According to PBEsol, Ag3SnF7 [Cm, no. 8] (remark: doubtful) has a mean electronic dielectric constant ε∞ of 3.480 and a n∞ (orientational average) of 1.865.
According to LDA, VSnS2Se2 [P-3m1, no. 164] has a D(E) averaged from about 0.2 eV below to about 0.2 eV above EF of 0.362 states/eV per atom, a spin polarization ratio near the Fermi energy of 12.61 % and a largest atomic spin magnetic moment of 0.661 μ_B.
At the PBEsol level, ZrRuNiZn [F-43m, no. 216] shows an elastic modulus C44 of 78.25 GPa, a Drude plasma energy ħω_p averaged over directions of 2.657 eV, a (ρλ)_avg over directions of 29.72 10⁻¹⁶ Ω m², a Poisson's ratio from the Hill-averaged bulk and shear moduli of 0.360, a polycrystalline P-wave velocity of 5.281 km s⁻¹ and a vt (polycrystal) of 2.470 km s⁻¹.
According to MACE-MPA-0 (machine-learned potential), FeRu2In [R-3m, no. 166] has a volume of 15.2 Å^3/atom.
At the PET-OMat-S (machine-learned potential) level, RuNi [P-3m1, no. 164] shows a volume of 12.5 Å^3/atom.
According to r2SCAN, Ti2TaGeSi5 [C2] has a crystal density of 6.272 g/cm3, an average nearest-neighbor distance ⟨dNN⟩ of 2.556 angstrom, a length of lattice vector a of 4.771 angstrom, a lattice constant b of 8.244 angstrom, a unit-cell edge length c of 6.592 angstrom and a ∠(a, c) of the conventional cell of 90.01 °.
According to LDA, ZrTiPt [I4mm, no. 107] has a D(E) averaged from about 0.2 eV below to about 0.2 eV above EF of 0.561 states/eV per atom and a Fermi-surface average of vF of 4.690 10⁵ m/s.
According to PBEsol, rocksalt strontium oxide [Fm-3m, no. 225] (+0.5% uniaxial strain along [110]) has a total energy per atom referenced to zero strain of 0.173 meV/atom and a σ_uniaxial (tensile > 0) of 0.712 GPa.